Calculated properties

r²SCAN predicts that YP5 [P21/m] (remark: without LO-TO splitting) has a highest Γ-point phonon frequency of 506 cm⁻¹.
HSE predicts that CaAgSb [P63mc] has an ε_∞ of 12.8, an optical index n of 3.57, a linear birefringence of 0.008, a reflectance in the transparent region below the gap of 0.317 and an electronic polarizability of 14.0 Å³ per formula unit.